Task: estimate the r2SCAN+SOC result for the (100) surface of ScGa (Cmcm) (11.9 Å film).
Answer: work function 3.72 eV

Task: estimate the r2SCAN+SOC result for a Sn_Sb center (next to 3 Ag) in AgAuBa2Sb2 (P-6m2) (1 in 8).
Answer: substitution energy 1.20 eV

Task: estimate the DFT-PBEsol result for a neutral Se vacancy (next to 1 Sn and 2 Ti) in a sheet of TiSn2Pt2Se10 (30-atom cell, from the pure elements).
Answer: formation energy 1.43 eV

Q: What does DFT-PBEsol give for a V_As^{0} center (site 1 of 3) in As3GaIn5Sb3 (Cm) (36-atom cell)?
A: The mean outward shift of the defect site's first shell of neighbours is -0.311 Å and the largest shift of a host atom is 0.938 Å.

Q: What does DFT (r2SCAN) give for the (110) face of Ca5In4Zn (P4/mmm) (10.7 Å film) (remark: doubtful: the cells may differ in a second way, such as a distortion that only some of them made, so their differences needn't come from the stated change)?
A: The work function is 3.15 eV.

Task: estimate the PBEsol+U result for an As_O center in spinel Mg2O4V (1 in 16).
Answer: density of states within about 0.4 eV of the Fermi level 0.046 states/eV per atom, spin polarisation near the Fermi level 29.51 %, net spin moment of the cell 3 μB and largest spin moment on one atom 1.008 μB

Task: estimate the r2SCAN+SOC result for Pb5SSe2Te2 (I4mm) (remark: doubtful: the gap is so narrow that the bands may be inverted).
Answer: hole mass (harmonic mean over directions) 0.141 m_e

Task: estimate the DFT (r2SCAN) result for an Al_Sn center in Co4Ga3Sn (R-3m) (1 in 4) (remark: doubtful).
Answer: lattice constant a 4.110 Å, lattice constant c 20.22 Å, mean distance from the doped site to its 8 nearest neighbours 2.494 Å and change in volume per atom -1.718 %

Q: What does DFT (r2SCAN) give for a Mg_In center in Au2CoInPd (P3m1) (1 in 6)?
A: The lattice constant a is 4.306 Å, the lattice constant c is 5.652 Å, the mean distance from the doped site to its 11 nearest neighbours is 2.942 Å and the change in volume per atom is -0.415 %.

Task: estimate the rVV10 result for a sheet of CdI2-type VBr2 (P-3m1) (2 layers) (remark: not the ground state).
Answer: magnetic moment 1.00 μB per atom

Q: What does TM give for a V_Ni^{0} center (next to 3 Al, 2 Ge and 8 Ni) in AlGeNi4 (Pmc21) (24-atom cell)?
A: The density of states within about 0.4 eV of the Fermi level is 0.540 states/eV per atom.

Q: What does PET-OMat-S (machine-learned potential) give for a neutral K vacancy in KBaCoH6 (F-43m) (36-atom cell, from the pure elements)?
A: The formation energy is 1.71 eV.

Task: estimate the DFT (r2SCAN) result for an Ag_Sn^{0} center in AgS4ScSn (Imma) (28-atom cell).
Answer: calculated gap between filled and empty levels 0.000 eV and calculated widest gap near the Fermi level 0.200 eV

Task: estimate the hybrid DFT (HSE06) result for the (001) face of AuPd8Zn2 (C2/m) (5.9 Å film) (remark: doubtful: it includes the strain energy of another functional's geometry).
Answer: surface energy 1.50 J/m²

Task: estimate the hybrid DFT (HSE06) result for AgBaInP2 (C2/m).
Answer: lattice constant a 13.39 Å, lattice constant b 4.331 Å, lattice constant c 9.298 Å, density 5.263 g/cm³, mean distance to the nearest neighbour 2.682 Å and β of the conventional cell 98.95 °

Task: estimate the MACE-MPA-0 (machine-learned potential) result for O6PbRu2 (P-31m).
Answer: lowest optical phonon at the zone centre (negative if imaginary) 61.61 cm⁻¹